Computed values

compound; space group; experimental value; functional; ΔE_f [eV atom⁻¹]
CaO₅Sr₄; #166; -; HSE06; -2.79
Be₂CoTi; #216; -; r²SCAN; -0.19
Li₄NdPt₂; #136; -; GGA-PBEsol; -0.52
Sr2Fe2O5; Pnma; Sr2Fe2O5 (Ima2): formation enthalpy -509.6 kcal/mol (298 K); r²SCAN+U; -2.42